Calculated properties

Q: What does scalar-relativistic r²SCAN give for an isolated pair of neutral N and W atoms (lowest electronic state found, positive if the W end is positive)?
A: The dipole moment (0.2 Å apart) is -1.05 D, the dipole moment (0.25 Å apart) is -1.45 D, the dipole moment (0.3 Å apart) is -2.01 D, the dipole moment (0.35 Å apart) is -2.20 D, the dipole moment (0.4 Å apart) is -1.72 D and the dipole moment (0.45 Å apart) is -1.36 D.

Task: estimate the LAK on r²SCAN geometries result for an H atom (of a hydroxyl; nearest O at 0.971 and 2.20 Å; its O has Ga at 1.97 Å (which has 5 O), Ga at 2.09 Å (5 O), Zn at 2.35 Å (5 O)) at interstitial H (charge -1; as a hydroxyl; nearest metals Ga at 2.5 Å, Ga at 2.5 Å, Ga at 2.8 Å, Ga at 2.9 Å and In at 3.0 Å) in amorphous InGaZnO4 (remark: such values missed their lab check, which had only other elements; a learned potential made the glass; metals trap two of the electrons, and in HSE06 such forms are almost never as stable as charge +1; includes a lasting rearrangement of the glass).
Answer: quadrupole coupling C_Q of ²H 0.277 MHz and field-gradient asymmetry η 0.03